Calculated properties

| Crystal | Symmetry | System | Theory | Remark | Result |
|---|---|---|---|---|---|
| Li2PdO2 | Immm | -2.25% uniaxial strain along [010] | DFT (PBEsol) | - | energy relative to the unstrained cell 2.462 meV/atom; uniaxial stress, positive in tension -3.078 GPa |
| LaCoAl4 | Pmma, #51 | uniaxially strained by -2.4% along [001], zero transverse strain | CHGNet 0.3.0 (machine-learned potential) | - | energy relative to the unstrained cell 2.420 meV/atom; uniaxial stress, positive in tension -1.866 GPa |
| ordered Cd0.6Hg0.4S0.4Te0.6 | Cm, #8 | under biaxial strain of +3% in the (001) plane | HSE06 hybrid DFT | doubtful: it includes the strain energy of another functional's geometry | energy relative to the unstrained cell -6.892 meV/atom |
| TaAl5 | R-3c, #167 | uniaxially strained by +2.25% along [0001], zero transverse strain | EAM (force field) | doubtful: it relaxed to a cell whose proportions differ from the given one's by over 8% | energy relative to the unstrained cell 2.401 meV/atom; uniaxial stress, positive in tension 1.988 GPa |
| Y2LuScO6 | P3m1, #156 | (0001) biaxial strain, ε_∥ = +1.5%, ε_⊥ = 0 | SevenNet-0 (machine-learned potential) | - | energy relative to the unstrained cell 7.153 meV/atom; mean in-plane stress, positive in tension 5.666 GPa |
| ordered InP0.5Sb0.5 | P-4m2, #115 | +1.2% shear deformation between [100] and [001] | PET-OMat-S (machine-learned potential) | - | energy relative to the unstrained cell 0.480 meV/atom; shear stress 0.385 GPa |
| ordered Hf0.2Zr0.8N | R-3m, #166 | +3% [0001] uniaxial strain | DFT (PBE) | doubtful | energy relative to the unstrained cell 9.937 meV/atom |
| TiWO5 | Pmn21, #31 | (010) biaxial strain, ε_∥ = +1%, ε_⊥ = 0 | DFT (PBEsol) | - | energy relative to the unstrained cell 3.142 meV/atom; mean in-plane stress, positive in tension 4.200 GPa |
| rhombohedral molybdenum(IV) sulfide | - | (0001) biaxial strain, ε_∥ = +2.25%, ε_⊥ = 0 | PBE+D3(BJ) | - | energy relative to the unstrained cell 14.45 meV/atom; mean in-plane stress, positive in tension 5.996 GPa |
| Sb2Te3 | - | sheet, +0.5% biaxial strain in its plane | DFT-LDA | - | energy relative to the unstrained cell 0.346 meV/atom; mean in-plane stress, positive in tension 0.403 N/m |
| ordered Hg0.6Zn0.2Cd0.2Se0.2Te0.8 | Cm, #8 | under biaxial strain of +2.4% in the (010) plane | Stillinger-Weber (force field) | - | energy relative to the unstrained cell 8.299 meV/atom; mean in-plane stress, positive in tension 1.722 GPa |
| BaPCl | Cc, #9 | (001) biaxial strain, ε_∥ = -3%, ε_⊥ = 0 | DFT (PBEsol) | - | energy relative to the unstrained cell 13.99 meV/atom; mean in-plane stress, positive in tension -2.615 GPa |
| Cs2TlFeF6 | Fm-3m, #225 | +1.12% shear deformation between [110] and [001] | SevenNet-0 (machine-learned potential) | - | energy relative to the unstrained cell 0.070 meV/atom; shear stress 0.097 GPa |
| ordered Hf0.25Zr0.5Ti0.25O2 | I-42m, #121 | uniaxially strained by +3% along [100], zero transverse strain | r2SCAN meta-GGA | - | energy relative to the unstrained cell 11.86 meV/atom; uniaxial stress, positive in tension 11.68 GPa |
| zinc-blende CdS | F-43m | -1.5% biaxial strain in the (001) plane, other dimensions held | Stillinger-Weber (force field) | - | energy relative to the unstrained cell 5.207 meV/atom; mean in-plane stress, positive in tension -2.303 GPa |
| hexagonal GdH3O3 | - | under biaxial strain of -1% in the (0001) plane | MACE-MPA-0 (machine-learned potential) | - | energy relative to the unstrained cell 0.496 meV/atom; mean in-plane stress, positive in tension -0.837 GPa |
| Ta3W2C5 | R-3m, #166 | under biaxial strain of +1.5% in the (0001) plane | DFT (PBEsol) | - | energy relative to the unstrained cell 9.201 meV/atom; mean in-plane stress, positive in tension 9.249 GPa |
| SiO2 | P6222 | +3% biaxial strain in the (11-20) plane, other dimensions held | BKS (force field) | - | energy relative to the unstrained cell 29.11 meV/atom; mean in-plane stress, positive in tension 10.73 GPa |
| Ga3N2Sb | P3m1, #156 | under biaxial strain of +2.25% in the (0001) plane | rev-vdW-DF2 | - | energy relative to the unstrained cell 12.46 meV/atom; mean in-plane stress, positive in tension 5.189 GPa |
| Fe5B2P | I4/mcm, #140 | under biaxial strain of +4.5% in the (001) plane | PET-OMat-S (machine-learned potential) | - | energy relative to the unstrained cell 33.27 meV/atom; mean in-plane stress, positive in tension 12.14 GPa |
| Mg5ZnO6 | C2/m, #12 | under biaxial strain of -1% in the (001) plane | DFT (PBE) | - | energy relative to the unstrained cell 2.144 meV/atom; mean in-plane stress, positive in tension -3.351 GPa |
| YInGa2O6 | R3, #146 | under biaxial strain of +3% in the (10-10) plane | SevenNet-0 (machine-learned potential) | - | energy relative to the unstrained cell 14.24 meV/atom; mean in-plane stress, positive in tension 6.053 GPa |
| Ba2AgSb | Fm-3m | +1.5% biaxial strain in the (001) plane | SevenNet-l3i5 (machine-learned potential) | - | energy relative to the unstrained cell 2.533 meV/atom; mean in-plane stress, positive in tension 0.722 GPa |
| MoAg | Cmmm, #65 | under biaxial strain of -1.6% in the (001) plane | PET-OMat-S (machine-learned potential) | - | energy relative to the unstrained cell 8.388 meV/atom; mean in-plane stress, positive in tension -5.316 GPa |
| Cd3SeTe2 | I-4m2 | -3.6% uniaxial strain along [100], other dimensions held | DFT (PBEsol) | doubtful | energy relative to the unstrained cell 10.05 meV/atom |
| Hf3W3Ga2 | R32, #155 | under biaxial strain of +0.5% in the (0001) plane | PET-OMat-S (machine-learned potential) | - | energy relative to the unstrained cell 0.340 meV/atom; mean in-plane stress, positive in tension 0.645 GPa |
| ordered In0.5Ga0.5P | P3m1, #156 | under biaxial strain of +2.4% in the (0001) plane | GFN1-xTB (tight binding) | - | energy relative to the unstrained cell 11.73 meV/atom; mean in-plane stress, positive in tension 3.139 GPa |
| Zr3VC4 | Pm-3m, #221 | under biaxial strain of -2% in the (110) plane | PET-OMat-S (machine-learned potential) | - | energy relative to the unstrained cell 15.57 meV/atom; mean in-plane stress, positive in tension -10.62 GPa |
| AlB3N3P | Cm | +3% biaxial strain in the (001) plane | GFN1-xTB (tight binding) | - | energy relative to the unstrained cell 16.74 meV/atom; mean in-plane stress, positive in tension 8.282 GPa |
| TaNbRu2Co2 | Imm2 | -1.5% uniaxial strain along [010] | MACE-MPA-0 (machine-learned potential) | - | energy relative to the unstrained cell 2.339 meV/atom; uniaxial stress, positive in tension -3.496 GPa |
| PbCd6HgSe8 | Pm, #6 | under biaxial strain of +1% in the (001) plane | DFT (PBEsol) | - | energy relative to the unstrained cell 0.966 meV/atom; mean in-plane stress, positive in tension 0.617 GPa |
| rock salt lithium iodide | - | under biaxial strain of -3% in the (001) plane | MACE-MPA-0+D3(BJ) (machine-learned potential) | - | energy relative to the unstrained cell 7.733 meV/atom; mean in-plane stress, positive in tension -1.753 GPa |